DFT results

| compound | system | theory | remark | mean energy of the minority-spin Nb d level in the conduction band relative to the VBM [eV] | bottom of the minority-spin Nb d level in the conduction band above the valence band edge [eV] | upper band edge of the Nb d level (minority spin) in the CB above the VB edge [eV] | occupancy of the minority-spin Nb d resonance in the conduction band [%] | fraction on the niobium atom of the minority-spin Nb d level in the conduction band [%] |
|---|---|---|---|---|---|---|---|---|
| HfS2 (P-3m1) with Nb on 11.1% of the Hf sites (1.7×10²¹ cm⁻³) | bulk layered crystal, periodic array of neutral dopants, at the undoped r2SCAN+rVV10 lattice, no spin-orbit coupling | LAK on r²SCAN+rVV10 geometries | not checked against measurements; its carriers are neither clearly free nor bound | 1.90 | 1.49 | 2.79 | 0.0 | 43 |